crystal  case  method  remark  D(0 K) [eV]
gas-phase dissociation Rh(EtCp)(cod)⁺ → Rh(EtCp)⁺ + cod  cod: 1,5-cyclooctadiene  ωB97M-V//ωB97X-D3(BJ)  not checked against measurements  3.39
gas-phase dissociation CH3CCl3⁺ (in loosely held pieces) → CCl3CH2 + H⁺  parent molecule: 1,1,1-trichloroethane  ωB97M-V//ωB97X-D3(BJ)  not checked against measurements  7.27
reaction WCl5(NH2)⁺(g) → WCl5⁺(g) + NH2(g)  -  ωB97M-V//ωB97X-D3(BJ)  not checked against measurements  1.45
gas-phase dissociation Hf(NMe2)(OH)3⁺ → Hf(NMe2)(OH)2⁺ + OH  -  ωB97M-V//ωB97X-D3(BJ)  not checked against measurements  4.17
gas-phase dissociation (SiMe2O)3⁺ → C6H17O3Si3⁺ (SMILES [CH2][Si]1(C)O[Si](C)(C)O[Si](C)(C)O1) (rearranged) + H  parent molecule: hexamethylcyclotrisiloxane  ωB97M-V//ωB97X-D3(BJ)  not checked against measurements  1.22
removal of one neutral chlorine atom from gaseous ZrCl3(OCH2CF3)⁻ to leave ZrCl2(OCH2CF3)⁻  -  ωB97M-V//ωB97X-D3(BJ)  not checked against measurements  5.10
gas-phase dissociation Ta(O)Me3⁺ → TaMe3 + O⁺  -  ωB97M-V//ωB97X-D3(BJ)  not checked against measurements; a ground state's spin is unsure; spin-contaminated  12.71
gas-phase reaction Sb(CF3)3⁻ → Sb(CF3)2 + CF3⁻  -  ωB97M-V//ωB97X-D3(BJ)  not checked against measurements  1.92
gas-phase dissociation Hf(NMe2)(OH)2⁻ → Hf(NMe2)(OH)⁻ + OH  -  ωB97M-V//ωB97X-D3(BJ)  not checked against measurements  5.70
gas-phase dissociation SiMe2(SH)⁻ → SiMe2 + SH⁻  -  ωB97M-V//ωB97X-D3(BJ)  not checked against measurements  1.95
removal of one neutral hydrogen atom from gaseous CHFCl⁻ to leave CFCl⁻  -  ωB97M-V//ωB97X-D3(BJ)  not checked against measurements  3.33
gas-phase dissociation BH2(PH3)⁻ (rearranged) → BH(PH3) + H⁻  -  ωB97M-V//ωB97X-D3(BJ)  not checked against measurements  6.42
gas-phase dissociation SiH2Et⁻ → SiHEt⁻ + H  -  ωB97M-V//ωB97X-D3(BJ)  not checked against measurements  3.35
removal of one neutral hydrogen atom from gaseous Si(O)HBr⁻ to leave SiOBr⁻  -  ωB97M-V//ωB97X-D3(BJ)  not checked against measurements  1.48
gas-phase dissociation Ta(NEt)H3⁺ → TaH3⁺ + NEt  -  ωB97M-V//ωB97X-D3(BJ)  not checked against measurements  4.94
gas-phase dissociation ZrCl4(NHMe2)⁺ (in loosely held pieces) → ZrCl3(NHMe2)⁺ + Cl  -  ωB97M-V//ωB97X-D3(BJ)  not checked against measurements  1.76